formula; space group; theory; lowest optical-branch frequency at the BZ center (negative for an imaginary mode) [cm^-1]; one-third of the trace of the high-frequency dielectric tensor; polarization-averaged long-wavelength refractive index; birefringence (ne − no); measured
aluminum monoxycarbide; I-42d, no. 122; DFT-PBEsol; 265.4; 5.718; 2.391; -0.041; Al2CO (hexagonal, P63mc): refractive index = 2.16 (at 589 nm, along c)